When W2MoSi6 (#21) ((100)-plane biaxial strain: +2.4%) is calculated with revPBE, the calculated VBM–CBM gap is 0.0 eV. When Al2NP (#115) is calculated with DFT-PBE (remark: doubtful), the DOS near E_F (about ±0.2 eV) is 0.081 states/eV per atom.